Simulation summary

Task: estimate the GGA-PBE result for layered alpha-lithium aluminum oxide (biaxially strained by +0.75% in the (0001) plane).
Answer: effective mass of electrons 0.51 m₀